Formula  Space group  System  Functional  Remark  Surface energy [J/m²]
HfAu9  C2/m  (31-1) surface  r²SCAN  -  1.03
CsTaN2  I-42d  (112)-oriented surface  r²SCAN  may be polar  1.57
indium(I) bromide  Cmcm  (201)-oriented surface  r2SCAN+rVV10  -  0.24
α-germanium monosulfide  -  (001)-oriented surface  r²SCAN  -  0.20